## barium zirconium tin oxide (Ba2ZrSnO6) [Fm-3m]
optB88-vdW results
mixing energy relative to BaZrO3 and BaSnO3 in the Pm-3m structure: -27.64 meV atom⁻¹